Calculated properties

According to DFT-r2SCAN, HfZrNi₂Cu₂Al₂ (P4̄m2, No. 115) has an elastic constant (C11) of 242 GPa, an elastic constant (C12) of 100 GPa, an elastic constant (C13) of 130 GPa, an elastic constant (C33) of 211 GPa, an elastic constant (C44) of 70.2 GPa and an elastic constant (C66) of 41.1 GPa.
At the DFT-r2SCAN level, filled skutterudite LaFe₄As₁₂ (Im3̄, No. 204) shows a states at the Fermi level of 0.41 per eV per atom.